Relaxed structures from a DFT study of the aqueous cleavage of the Si-O bond of Si(OH)2-O in the ring Si(OH)2O(SiH2O)4 (a cluster model of SiO2) by H2F3⁻; 3 further explicit waters

They can include metastable forms and fragments. Learned potentials proposed many of the starting structures.

The reactants' complex (3 F, 18 H, 10 O and 5 Si atoms, charge -1, singlet), relaxed in B3LYP-D4 in a continuum of water:
36
pbc="F F F"
O 0.481 1.709 -1.861
Si -0.164 1.24 -0.453
O -1.351 0.139 -0.556
O -0.786 2.573 0.239
Si -1.917 3.226 1.223
O -2.606 2.064 2.144
Si -3.384 0.639 2.338
O -2.304 -0.525 2.719
Si -1.386 -1.833 2.376
O 0.151 -1.368 2.055
Si 1.227 -0.144 1.942
O 1.042 0.664 0.517
F 1.217 -0.002 -3.672
F 1.875 -2.599 -0.713
F -0.393 -1.606 -4.132
O 3.037 -1.072 -2.12
O 3.625 1.12 -0.645
O -0.728 -2.256 -1.478
H 2.374 -0.689 -2.754
H -1.134 -0.781 -0.894
H -1.252 4.187 2.123
H -2.954 3.874 0.394
H -4.306 0.788 3.479
H -4.099 0.277 1.097
H -1.928 -2.542 1.203
H -1.361 -2.697 3.572
H 1.005 0.805 3.054
H 2.588 -0.706 1.953
H 2.397 -1.913 -1.327
H 0.329 -0.878 -3.948
H 3.347 -0.297 -1.58
H 0.188 -2.431 -1.172
H 2.768 1.113 -0.175
H 4.294 1.004 0.047
H -0.648 -2.13 -2.446
H 0.756 1.045 -2.549

The products' complex (3 F, 18 H, 10 O and 5 Si atoms, charge -1, singlet), relaxed in B3LYP-D4 in a continuum of water:
36
pbc="F F F"
O -1.747 -0.13 -0.39
Si -1.118 1.228 -0.98
O -0.169 1.033 -2.28
O -0.263 2.087 0.092
Si -0.328 3.127 1.36
O -1.673 2.836 2.244
Si -2.833 1.787 2.728
O -2.165 0.374 3.2
Si -1.061 -0.822 3.057
O 0.308 -0.212 2.41
Si 1.871 -0.38 1.944
O 1.97 -1.1 0.474
F 0.085 -2.652 -3.197
F -2.393 2.137 -1.375
F -0.84 -0.738 -4.037
O -0.31 -2.311 -0.537
O 2.46 0.214 -1.729
O 2.696 -2.007 -3.337
H -1.211 -0.986 -0.431
H 1.583 0.577 -1.978
H 0.873 2.924 2.186
H -0.416 4.508 0.847
H -3.526 2.38 3.886
H -3.755 1.537 1.601
H -1.605 -1.886 2.192
H -0.777 -1.332 4.415
H 2.482 0.963 1.892
H 2.547 -1.259 2.924
H -0.442 0.382 -2.986
H -0.402 -1.68 -3.646
H 0.545 -1.99 -0.172
H -0.141 -2.483 -1.491
H 2.597 -0.551 -2.342
H 2.167 -0.549 -0.351
H 1.766 -2.333 -3.291
H 3.225 -2.691 -2.899

An intermediate (3 F, 18 H, 10 O and 5 Si atoms, charge -1, singlet), relaxed in B3LYP-D4 in a continuum of water:
36
pbc="F F F"
O -0.913 0.489 -1.735
Si -0.025 1.71 -0.981
O 1.258 2.449 -1.739
O -0.414 2.197 0.573
Si -1.637 2.734 1.491
O -2.869 1.644 1.504
Si -3.44 0.154 1.161
O -2.278 -0.985 1.421
Si -1.031 -1.374 2.427
O 0.214 -0.35 2.197
Si 1.46 0.167 1.254
O 1.023 0.421 -0.298
F 4.346 -0.583 -1.852
F -1.09 2.882 -1.659
F 3.91 1.652 -1.416
O 0.996 -3.363 -0.975
O 1.981 -1.219 -1.979
O -1.377 -2.116 -1.134
H 0.079 -2.969 -0.948
H 2.139 2.066 -1.564
H -1.134 2.877 2.873
H -2.189 4.012 0.996
H -4.582 -0.108 2.058
H -3.822 0.063 -0.26
H -0.634 -2.756 2.094
H -1.476 -1.239 3.828
H 2.011 1.376 1.896
H 2.474 -0.913 1.225
H -1.643 0.828 -2.272
H 4.13 0.648 -1.606
H 1.72 -2.133 -1.6
H 1.259 -3.468 -0.048
H 3.003 -1.057 -1.937
H 1.566 -0.534 -1.327
H -1.861 -2.021 -0.296
H -1.154 -1.181 -1.373

An intermediate (3 F, 18 H, 10 O and 5 Si atoms, charge -1, singlet), relaxed in B3LYP-D4 in a continuum of water:
36
pbc="F F F"
O -0.038 1.112 -1.875
Si 0.088 0.202 -0.457
O 0.452 0.959 0.993
O 0.028 -1.467 -0.52
Si 1.165 -2.613 -0.798
O 0.385 -4.062 -0.687
Si -1.016 -4.685 -0.111
O -1.403 -3.996 1.323
Si -1.66 -2.636 2.202
O -2.624 -1.592 1.4
Si -2.819 -0.665 0.048
O -1.596 0.366 -0.171
F 1.901 4.398 -1.434
F 3.016 2.035 1.762
F 1.861 0.071 -0.806
O 3.357 2.294 -0.611
O -0.806 3.356 1.351
O -0.377 3.751 -1.274
H 0.795 1.173 -2.365
H -1.735 3.219 1.591
H 2.223 -2.596 0.232
H 1.724 -2.523 -2.161
H -0.812 -6.128 0.115
H -2.105 -4.432 -1.077
H -2.364 -3.04 3.435
H -0.359 -2.005 2.505
H -4.055 0.119 0.264
H -2.988 -1.582 -1.104
H 2.837 3.066 -0.94
H 1.389 1.126 1.198
H 3.2 2.199 0.768
H 2.856 1.493 -0.889
H -0.609 3.705 -0.304
H -0.408 2.449 1.321
H -0.372 2.803 -1.567
H 0.868 4.124 -1.358
